DFT results

When an inhibitor layer of pyrrole (bound by pyrrole + OH* → C4H4N* + H2O) on a-Al₂O₃ (7.2 OH/nm²) (cell footprint 1.11 nm²) is calculated with r²SCAN+rVV10 (remark: this method missed its lab check on layers' densities and losses; one patch of a glass that a learned potential made; sensitive to the site; the slab has a lower form; this layer may not form), the saturation coverage, until sites run out or further molecules gain over 0.6 eV less than the first is 2.7 molecules per nm².